GaPt$_{2}$K [P-3m1, trigonal] by r2SCAN → mass density 7.73 g/cm^3, crystal binding energy relative to isolated atoms 4.08 eV per atom, total DOS at the Fermi energy 0.42 per eV per atom